{"compound": "Ba4SbBiO", "space_group": "I4mm", "system": "(100) surface, 13.0 Å film", "method": "MACE-MPA-0 (machine-learned potential)", "surface energy [J/m2]": 0.44}